DFT-LDA gives Zn₂InGa₃O₈ (space group R-3m) a computed bandgap energy of 2.19 eV. LAK predicts that Zn₅S₃SeTe (space group Imm2) ((001) plane strained biaxially by -1.5%) (remark: doubtful) has a hole eff. mass (directional harmonic avg.) of 0.484 m_e. r²SCAN predicts that Fe₂CoNi (space group P2/m) has a net spin moment of 1.98 μB per atom. PBE0@PBE predicts that Tl₃AsSe₃ (space group R3m) has a computed smallest valence-to-conduction band gap at the same k-point of 1.891 eV. Experimentally, it has a band gap of 1.3 eV. HSE06@PBE gives Mg₃CdZn₄O₈ (space group Pm) a computed bandgap energy of 2.84 eV. r²SCAN predicts that Li₂Co₃Ni₃C₂ (space group P-4m2) (fixed Mg₂Co₃Ni₃C₂ cell) has a net spin moment of 0.55 μB per atom. GGA-PBE gives ordered Ga₀.₇₅Al₀.₂₅As (space group P3m1) (under uniaxial strain of -0.75% in the [0001] direction) a computed bandgap energy of 0.44 eV. Measurements on Ga0.75Al0.25As (alloy, F-43m) find a band gap of 1.81 eV (film, 300 K, direct, reflectivity). DFT-LDA predicts that ScCu2InO4 (space group P-3m1) (remark: without LO-TO splitting) has a highest Γ-point phonon frequency of 760 cm⁻¹. SevenNet-l3i5 (machine-learned potential) predicts that Pt₂TlS₃ (space group P-3m1) ((0001) plane strained biaxially by +0.75%) has an E_strained − E_unstrained of 0.772 meV per atom and a mean in-plane normal stress in the tension-positive convention of 0.706 GPa. MACE-MPA-0 (machine-learned potential) predicts that CdCoO₂ (space group P-4m2) (under uniaxial strain of -1% in the [110] direction) has a cell volume per atom of 14.4 Å3/atom. GGA-PBE predicts that Zn₆S₅Se (space group P3m1) (under biaxial strain of -3% in the (0001) plane, other dimensions fixed) has an electron band mass of 0.18 m_e. GGA-PBE predicts that Sc₂GaN₃ (space group P-3m1) ((0001) plane strained biaxially by -1.5%) has a lowest zone-center optical phonon frequency (negative if imaginary) of 114.4 cm⁻¹. SevenNet-0 (machine-learned potential) predicts that Ca₃PF₃ (space group Pm-3m) has a lowest zone-center optical phonon frequency (negative if imaginary) of -96.59 cm⁻¹. SevenNet-l3i5 (machine-learned potential) gives TiTaNbSi₃ (space group I4mm) (remark: without LO-TO splitting) a highest Γ-point phonon frequency of 415 cm⁻¹. GGA-PBEsol predicts that ordered Mg₀.₅Cd₀.₅Se (space group R3m) has a crystal density of 4.502 g/cm³, an average nearest-neighbor distance ⟨d_NN⟩ of 2.588 angstrom, a unit-cell edge length a of 4.259 angstrom, a c of 20.76 angstrom and an average distance from the Cd site to its 4 nearest neighbors of 2.631 angstrom. mBJ gives NaLi₆BiO₆ (space group R-3m) (remark: doubtful) a hole eff. mass (directional harmonic avg.) of 1.380 m_e. PET-OMat-S (machine-learned potential) gives TaMoGeSi₃ (space group Amm2) a VRH shear modulus G of 137.8 GPa and a Hill-averaged Young's modulus of 328.4 GPa. DFT-LDA gives LaYO3 (space group P-3m1) (+1.6% biaxial strain in the (0001) plane, other dimensions held) an average nearest-neighbor distance ⟨d_NN⟩ of 2.329 angstrom, a d_min(La–first shell) of 2.308 angstrom and a longest La–X distance (X = first-shell neighbor) of 2.665 angstrom. GGA-PBEsol predicts that InGaAl₆N₈ (space group Pm) (under uniaxial strain of +1.2% in the [010] direction) has a unit-cell edge length a of 5.477 angstrom, a lattice constant b of 3.203 angstrom, a c of 10.23 angstrom, a crystal density of 4.243 g/cm³, an average nearest-neighbor distance ⟨d_NN⟩ of 1.909 angstrom and a d_min(N–first shell) of 1.838 angstrom. PET-OMAD-S (machine-learned potential) gives a two-dimensional crystal of WMo₂S₆ (biaxial strain ε_∥ = +2.4%) an E_strained − E_unstrained of 16.79 meV per atom and a mean in-plane 2D stress (positive = tensile) of 3.747 N/m. HSE06@PBE gives Na₂Bi₂O₃Se (space group Imm2) a computed smallest valence-to-conduction band gap at the same k-point of 2.389 eV. GGA-PBEsol gives a two-dimensional crystal of W₂ReMoO₈ (biaxial strain ε_∥ = -0.75%) a WF of 4.84 eV. GGA-PBEsol gives L21 CrCo₂Al ((001) plane strained biaxially by +2.4%) a crystal density of 7.176 g/cm³, an average nearest-neighbor distance ⟨d_NN⟩ of 2.456 angstrom, a d_min(Co–first shell) of 2.456 angstrom, a longest Co–X distance (X = first-shell neighbor) of 2.456 angstrom and a strain component in the direction normal to (001) of -2.955 %. GGA-PBEsol predicts that NbTiC₂ (space group P4/mmm) has a D(E) averaged from about 0.2 eV below to about 0.2 eV above E_F of 0.326 states/eV per atom and a Fermi-surface average of v_F of 6.322 10⁵ m/s. PBE+U gives CuMnTiO₄ (space group Imma) a unit-cell edge length a of 5.925 angstrom, a lattice constant b of 5.935 angstrom and a c of 8.969 angstrom. r2SCAN+D3(BJ) gives In₈Te₃Se₃S₂ (space group Pm) (under biaxial strain of +2% in the (001) plane, other dimensions fixed) a computed smallest valence-to-conduction band gap at the same k-point of 0.459 eV. revTPSS predicts that ordered Cd₀.₅Hg₀.₅Te (space group R3m) (under uniaxial strain of -1.5% in the [1-100] direction) (remark: doubtful: so small a gap may close between the k-points) has a computed bandgap energy of 0.02 eV. GGA-PBE gives MnS (space group P6₃/mmc) (under uniaxial strain of -2.4% in the [11-20] direction) (remark: doubtful) a D(E) averaged from about 0.2 eV below to about 0.2 eV above E_F of 0.109 states/eV per atom. GGA-PBEsol predicts that FeCu₃ (space group P4/mmm) ((001) plane strained biaxially by +2.4%) has a strain component in the direction normal to (001) of -3.338 %. PET-OMat-S (machine-learned potential) predicts that 1T-PdSe2 (space group P-3m1) (remark: doubtful: it includes the strain energy of another functional's geometry) has an energy difference ΔE with respect to the Pbca phase of -16.62 meV per atom. GGA-PBEsol gives Sn₂CO₆ (space group C2) a VRH shear modulus G of 14.61 GPa, a Hill-averaged Young's modulus of 37.97 GPa, a polycrystalline longitudinal sound velocity of 3.092 km/s, a speed of sound (shear waves, polycrystal) of 1.655 km/s and a θ_D^el of 240.7 K. GGA-PBEsol gives PbBiO₂Cl (space group Cmcm) ((100) plane strained biaxially by -1%) an ε(0) of 25.4.